Simulation summary

Ta2Rh5Pt (Pbam) by r2SCAN -> plasma frequency 4.78 eV, rms Fermi velocity 4.84 ×10⁵ m/s, resistivity times mean free path 11.2 ×10⁻¹⁶ Ω m², lowest plasma frequency 4.63 eV, highest plasma frequency 4.92 eV, resistivity times mean free path along best axis 10.8 ×10⁻¹⁶ Ω m²